At the PBE level, Nb3ZrO8 [I-42m, #121] (-0.75% biaxial strain in the (110) plane) (remark: doubtful) shows a DOS near EF (about ±0.4 eV) of 0.725 states/eV per atom.

At the PBE level, Hf2Zr3TaN6 [P3m1, #156] shows a DOS near EF (about ±0.4 eV) of 0.292 states/eV per atom.

At the r2SCAN level, V2S2SeTe [P3m1, #156] (on the lattice of Mo2S2SeTe) shows a DOS near EF (about ±0.4 eV) of 0.325 states/eV per atom, a DOS spin polarization near EF of -33.66 % and a maximum local spin moment of 1.008 μ_B.

According to PBE, Ni9Al3C [P4/mmm, #123] (-2.4% biaxial strain in the (001) plane) (remark: doubtful: the average over energy may be far from the value at the Fermi level itself, and can even change the other way) has a DOS near EF (about ±0.4 eV) of 0.647 states/eV per atom.

At the PBE level, Sn2Si4C5Ge [Pm, #6] (+0.5% uniaxial strain along [100]) shows a DOS near EF (about ±0.4 eV) of 0.088 states/eV per atom, a ΔE vs. the undeformed cell of 0.275 meV per atom and a longitudinal stress in uniaxial tension (+) or compression (−) of 1.302 GPa.

At the revTPSS level, BiNbTe4 [P21/m] (at 2 GPa) shows a DOS near EF (about ±0.4 eV) of 0.605 states/eV per atom.

At the LDA (VWN) level, Hf3ZrTi2N6 [P-1] shows a DOS near EF (about ±0.4 eV) of 0.370 states/eV per atom.

At the PBE level, Hf3Zr3TiN7 [I4mm, #107] shows a DOS near EF (about ±0.4 eV) of 0.348 states/eV per atom.